compound, symmetry, method, result
MoPd, "Pmma, #51", PET-OMAD-S (machine-learned potential), V/N 14.7 Å³/atom
ordered Mg0.2Zn0.8S0.8Te0.2, "R3m, #160", HSE, formation enthalpy -0.97 eV atom⁻¹